Simulation summary

| Compound | Space group | Case | Theory | Remark | Result |
|---|---|---|---|---|---|
| hydroxylated α-Al2O3(0001), with 15.3 bridging OH per nm² | - | reaction O-H* + O-Co(C5H5)* → (O)2Co* + CpH (later ligand exchange; following O-H* + CoCp2 → O-Co(C5H5)* + CpH; the grafted Co is bonded to one O and two OH of the surface), 1.37 nm² cell | r2SCAN+rVV10 | the reference surface isn't in its lowest form; the surface rearranged as it relaxed | ΔZPE of the activation barrier, relative to the path's initial state -0.14 eV |
| isolated neutral Mg–Rb atom pair | - | lowest-energy spin-unrestricted solution found | scalar-relativistic r2SCAN | - | excess of α over β electrons at an interatomic distance of 0.2 Å 1; excess of α over β electrons at an interatomic distance of 0.25 Å 1; excess of α over β electrons at an interatomic distance of 0.3 Å 1; excess of α over β electrons at an interatomic distance of 0.35 Å 1; excess of α over β electrons at an interatomic distance of 0.4 Å 1; excess of α over β electrons at an interatomic distance of 0.45 Å 1 |
| c-BN | - | Ru_{i} center, in the lowest-energy configuration along its migration path | hybrid DFT (HSE06) | not checked against measurements | relaxation volume (charge state +2, electron reservoir at the VBM) 21.9 Å3; ΔV_rel (q = +2, EF = EC) 23.0 Å3 |
| the Σ3 (110)/(114)[1-10] asymmetric tilt grain boundary in bcc W | - | - | DFT (PBEsol) | the same calculation in r2SCAN missed its lab check | interfacial energy of the grain boundary 2.044 J m⁻² |
| wurtzite Al0.67Sc0.33N doped with 4.17% Y on the cation sites | - | fully relaxed, single Al30Sc16Y2N48 SQS | r2SCAN+rVV10 | not checked against measurements | lattice parameter a 3.296 Å; c lattice parameter 5.001 Å |
| α-quartz SiO2 | P3221 | Au on Si's site, charge -2, spin 1/2, about C1 symmetry, nucleus: O with 1 Si at 1.57 Å and 1 Au at 1.97 Å, 1.97 Å from the atom with the most spin, the lower in isotropic coupling's size of 2 such | PBEsol on HSE06 geometries | - | isotropic ¹⁷O HFCC -6.16 MHz; oxygen-17 anisotropic hyperfine constant b, defined by A∥ = a + 2b -10.2 MHz; e²qQ/h for ¹⁷O -4.84 MHz; Voronoi spin population of the atom 0.068 electrons |
| dissociative electron ionisation of isolated RuH(CO)4 (products: RuH(CO)3, CO⁺, 2 e⁻) | - | - | B2GP-PLYP-D3(BJ)//ωB97X-D3(BJ) | not checked against measurements | Eth (thermochemical, 0 K) 15.64 eV |
| otherwise clean Si(001)-(2×1) with all first-layer atoms being Ge | - | reaction SiH2CH3* → SiH(CH3)* + H* (decomposition of an adsorbed fragment; the group's H moves to a surface Ge atom that is three or more bonds from its site, and its Si atom bonds to a surface Ge atom that is two bonds from its site) at the two atoms of one dimer (Ge-SiH2CH3 and Ge-H), lateral cell area of 2.36 nm² | HSE06-D3(BJ)//r2SCAN+rVV10 | not checked against measurements | reaction energy to the product, at the best site found -0.26 eV |
| a-In–Ga–Zn–O with cation ratio In:Ga:Zn = 1:1:4 | - | Ga atom (bonded to 4 O; 2.72 Å from the defect) at an O vacancy holding two H (charge 0; as two H on metals; the missing O was bonded to 1 In and 3 Zn; nearest metals Zn at 1.9 Å, Zn at 2.1 Å, Zn at 2.3 Å, In at 2.6 Å and Zn at 3.1 Å) | LAK on r2SCAN geometries | such values missed their lab check; a learned potential made the glass | ⁷¹Ga quadrupole coupling constant (C_Q) 13.2 MHz |
| aluminum-doped o-HfO2 (Pbcn), dopant content 6.25% of cation sites, compensating oxygen-vacancy content 1.56% of oxygen sites | - | epitaxially strained to the (001) plane of the polar phase at 0% biaxial strain, in its own lowest-energy orientation, single Hf30Al2O63 SQS | DFT (PBEsol) | not checked against measurements | smallest pseudocubic lattice constant 4.998 Å; intermediate pseudocubic lattice parameter 5.219 Å; largest of the three pseudocubic cell lengths 5.549 Å |
| reactant-side complex (gas-phase ligand exchange, SiBr4 + AlCl3 → SiBr3Cl + AlBrCl2) | - | calculated as a singlet | ωB97X-D3(BJ) | - | r_Al–Br (bond formed during the reaction) 2.61 Å; Mayer bond order of the Al–Br bond formed in the reaction 0.42 |
| gas-phase dissociative electron attachment e⁻ + GeMe(OH)3 → Ge(OH)3⁻ + CH3 | - | - | CCSD(T)//ωB97X-D3(BJ) | not checked against measurements | Eth (thermochemical, 0 K) 1.04 eV |